Simulation summary

PET-OMAD-S (machine-learned potential) gives Al5BN6 (space group R3) ((0001) plane strained biaxially by -0.5%) an elastic strain energy of 0.699 meV per atom and an average in-plane stress (tensile positive) of -2.410 GPa.
bond-order (force field) predicts that Cd4Se3Te (space group P3m1) (-3% uniaxial strain along [0001]) has an elastic strain energy of 5.052 meV per atom and an axial stress under uniaxial loading (tensile positive) of -1.749 GPa.
PET-OMat-S (machine-learned potential) gives a 2D form of Mo2Nb2S5Se3 (+2% in-plane biaxial strain) an elastic strain energy of 8.727 meV per atom and a mean in-plane 2D stress (positive = tensile) of 2.171 N/m.
PBEsol predicts that Ga2InN3 (space group P3m1) (strained +4.5% in shear between [11-20] and [0001]) has an elastic strain energy of 5.117 meV per atom and a shear stress τ of 2.865 GPa.
PBEsol predicts that B2NP (space group R3m) ((11-20) plane strained biaxially by -0.8%) has an elastic strain energy of 2.155 meV per atom and an average in-plane stress (tensile positive) of -4.785 GPa.
EAM (force field) gives NiPdPtFe (space group Pmmm) ((010) plane strained biaxially by -1.5%) an elastic strain energy of 3.439 meV per atom and an average in-plane stress (tensile positive) of -2.931 GPa.
r2SCAN gives HfSiSe (space group P4/nmm) ((001) plane strained biaxially by -2%) (remark: doubtful: it relaxed to a cell whose proportions differ from the given one's by over 8%) an elastic strain energy of -5.963 meV per atom and an average in-plane stress (tensile positive) of 0.363 GPa.
MACE-MPA-0 (machine-learned potential) gives Co3Ru5MoNb3 (space group Pmm2) (+1% [001] uniaxial strain) an elastic strain energy of 0.664 meV per atom and an axial stress under uniaxial loading (tensile positive) of 1.514 GPa.
PBE gives a 2D form of Pt2SnSSe5 (in-plane uniaxial ε = +0.5%, ⊥ shortest lattice translation) an elastic strain energy of 0.173 meV per atom and a uniaxial stress (tension positive) of 0.326 N/m.
PBE gives ScInN2 (space group P3m1) (-2% biaxial strain in the (0001) plane) an elastic strain energy of 8.742 meV per atom and an average in-plane stress (tensile positive) of -4.682 GPa.
PBEsol predicts that wurtzite SiC (+1.5% biaxial strain parallel to (10-10), zero out-of-plane strain) has an elastic strain energy of 8.111 meV per atom and an average in-plane stress (tensile positive) of 8.191 GPa.
EAM (force field) gives PtAgCu4 (space group Pm) (+1% biaxial strain in the (001) plane, other dimensions held) an elastic strain energy of 1.990 meV per atom and an average in-plane stress (tensile positive) of 2.397 GPa.